Computed values

LaCoBN (P4/nmm), spin-orbit: if heavy by anisotropic Eliashberg theory in r2SCAN -> anisotropic Eliashberg T_c (r2SCAN, with any spin-orbit correction) 0.0 K
Mg4CrS5 (C2/m) by HSE06 -> theoretical E_gap 1.85 eV
FeMoO3 (P-1) by r2SCAN+U -> theoretical Kane energy E_P of the lowest direct interband transition 0.07 eV, optical birefringence at 589 nm 0.607, real refractive index (589 nm) 2.31
CaTiO2 (P-6m2) by r2SCAN+U -> shear modulus G 101 GPa, modulus of elasticity 235 GPa
SrLaAlTiO6 (F-43m) by r2SCAN -> E_form -3.52 eV atom⁻¹
Ba2AuAs (Cmcm) by r2SCAN+rVV10 -> phonon MFP at 50% of cumulative κ_L at 300 K from the Boltzmann transport equation with r2SCAN 13.8 nm, four-phonon scattering rate of heat-carrying phonons normalized to their total rate at 300 K (Boltzmann equation, r2SCAN functional) 15.2 %
Pt2HfS6 (P-31m) by MPB, on r2SCAN+rVV10 with the gap of HSE06 -> minimum pitch between two waveguides at 1310 nm 918 nm
MgZr2N3 (P-3m1), (01-13) slab by r2SCAN -> work function Φ 2.93 eV
gamma-sulfur (P2/c), (120) slab by r2SCAN+rVV10 -> surface formation energy 0.14 J/m^2
GeSb2Te (P63mc) by HSE06 (remark: without spin-orbit coupling) -> theoretical E_gap 0.08 eV
AgZnIn4 (I422) by r2SCAN -> magnetization M 0.00 μ_B/atom
CoO2 (Pbcn), (110) surface by r2SCAN -> work function Φ 6.56 eV
Sc7B10S2 (P-6m2) by r2SCAN -> calculated density 3.70 g/cm³, energy relative to competing phases 60 meV/atom, cohesive energy 6.15 eV atom⁻¹, electronic DOS g(E_F) 0.34 per eV per atom
Ac5HgCI (I4mm) by r2SCAN -> E_form -0.39 eV atom⁻¹
Be2SiS4 (Pmn21) by r2SCAN+rVV10 -> calculated density 2.43 g/cm³, energy relative to competing phases 40 meV/atom, cohesive energy 4.55 eV atom⁻¹
ZnBeSi2N4 (P21) by MPB, on r2SCAN with the gap of HSE06 -> minimum wavelength for anomalous GVD in a waveguide 500 nm